Calculated properties

| Compound | Method | Remark | Computed E_g^dir [eV] | Computed band gap with SOC [eV] |
|---|---|---|---|---|
| orthorhombic DyInO3 | HSE06 | 4f levels left out | 4.26 | 4.25 |